Simulation summary

Task: estimate the rev-vdW-DF2 result for Co(CO)4* → Co(CO)3* + CO* over CoAl(110) terminated by Al and Co, H precoverage 4.4 nm⁻² (supercell area of 0.91 nm²).
Answer: transition-state Co–C bond length for the bond being broken 2.60 Å, imaginary frequency of the transition state (magnitude, rigid slab) 37 1/cm, Bader charge on the adsorbate in the transition state (net) -1.23 e and ZPE difference between transition state and initial state -0.01 eV